{"formula": "Mg7Ba6", "sg": "R-3m", "case": "neutral missing barium atom (15-fold site), 26-atom supercell, Mg-rich conditions", "xc": "PBEsol", "formation energy [eV]": 1.00}
{"formula": "Hg2CdTe3", "sg": "Pmm2", "case": "neutral missing cadmium atom, relative to the pure elements, supercell of 24 atoms", "xc": "PBEsol", "formation energy [eV]": 2.06}
{"formula": "Ni2CoHf2Si4", "sg": "P3m1", "case": "neutral interstitial silicon, relative to the pure elements, supercell of 36 atoms", "xc": "SevenNet-0 (machine-learned potential)", "remark": "doubtful: it relaxed to a cell whose proportions differ from the given one's by over 8%", "formation energy [eV]": -1.24}
{"formula": "Al5Ga2As7", "sg": "Cm", "case": "neutral missing aluminum atom (site 2 of 5), relative to the pure elements, supercell of 42 atoms", "xc": "HSE06", "remark": "doubtful: it includes the strain energy of another functional's geometry", "formation energy [eV]": 5.19}
{"formula": "HfMnMgSe4", "sg": "Imma", "case": "neutral hafnium antisite on the manganese site, relative to the pure elements, supercell of 28 atoms", "xc": "PET-OMat-S (machine-learned potential)", "formation energy [eV]": -1.50}
{"formula": "PtRuNb14", "sg": "Cmmm", "case": "neutral hydrogen interstitial defect, relative to the pure elements, supercell of 32 atoms", "xc": "r²SCAN+SOC", "remark": "doubtful: it includes the strain energy of another functional's geometry", "formation energy [eV]": -0.40}
{"formula": "Ti7CuAl6", "sg": "P2/m", "case": "neutral Ti vacancy (site 2 of 4), 28-atom cell, from the pure elements", "xc": "HSE06", "remark": "doubtful: it includes the strain energy of another functional's geometry", "formation energy [eV]": 2.03}
{"formula": "KLi6BiO6", "sg": "R-3m", "case": "neutral O vacancy, 28-atom cell, from the pure elements", "xc": "PBEsol", "remark": "doubtful: two programs disagree under PBEsol", "formation energy [eV]": 3.36}
{"formula": "Nb6Mn3O11", "sg": "P-3m1", "case": "neutral Ar interstitial, 40-atom cell, from the pure elements", "xc": "r2SCAN", "remark": "not the ground state", "formation energy [eV]": 5.45}
{"formula": "LaKGeS4", "sg": "P21", "case": "neutral germanium antisite on the sulfur site (site 3 of 4), relative to the pure elements, supercell of 28 atoms", "xc": "LDA", "remark": "doubtful: it includes the strain energy of another functional's geometry", "formation energy [eV]": 3.87}
{"formula": "AlZr5Sb3", "sg": "P63/mcm", "case": "neutral missing aluminum atom, relative to the pure elements, supercell of 36 atoms", "xc": "PBEsol", "formation energy [eV]": 1.31}
{"formula": "PtK2Te2", "sg": "C2/m", "case": "neutral missing potassium atom, relative to the pure elements, supercell of 35 atoms", "xc": "PBEsol", "formation energy [eV]": 2.21}
{"formula": "MnPt3Ni8", "sg": "P2/m", "case": "neutral Ni vacancy (site 5 of 5), 24-atom cell, from the pure elements", "xc": "MACE-MPA-0 (machine-learned potential)", "formation energy [eV]": 1.38}
{"formula": "MoWSSe3", "sg": "Pmm2", "case": "neutral sulfur antisite on the selenium site (site 2 of 3), relative to the pure elements, supercell of 48 atoms", "xc": "r²SCAN+rVV10", "formation energy [eV]": -0.48}
{"formula": "Mo2Si", "sg": "I4/mcm", "case": "neutral missing silicon atom, 24-atom supercell, Si-rich conditions", "xc": "r2SCAN", "formation energy [eV]": 2.67}
{"formula": "Al8Cu3Co3", "sg": "P-1", "case": "neutral copper antisite on the aluminum site (site 1 of 4), relative to the pure elements, supercell of 28 atoms", "xc": "r2SCAN", "formation energy [eV]": 1.28}